Simulation summary

- HfZr2S6 (P-31m), nanosheet, 2-layer-thick film: DFT (LDA) ionisation energy 6.57 eV